{"compound": "Li4I3Cl", "space_group": "Pm-3m", "method": "GGA-PBE", "bulk modulus K [GPa]": 21}
{"compound": "Ru3Ag", "space_group": "P4/mmm", "method": "MACE-MPA-0 (machine-learned potential)", "bulk modulus K [GPa]": 178}
{"compound": "In2AlAs3", "space_group": "Imm2", "method": "GGA-PBEsol", "bulk modulus K [GPa]": 61}
{"compound": "rock-salt rubidium fluoride", "lab value": "bulk modulus 27.3 GPa (NaCl type)", "method": "GGA-PBEsol", "bulk modulus K [GPa]": 29}
{"compound": "rhombohedral aluminium carbide", "lab value": "bulk modulus 233 GPa", "method": "GGA-PBEsol", "bulk modulus K [GPa]": 166}
{"compound": "SiGe", "space_group": "P-3m1", "system": "+3.6% strain applied along the [0001] axis", "method": "GGA-PBEsol", "bulk modulus K [GPa]": 71}
{"compound": "AlIn3N4", "space_group": "P-43m", "method": "GGA-PBEsol", "bulk modulus K [GPa]": 150}
{"compound": "tetragonal hafnium(II) hydride", "method": "GGA-PBEsol", "bulk modulus K [GPa]": 158}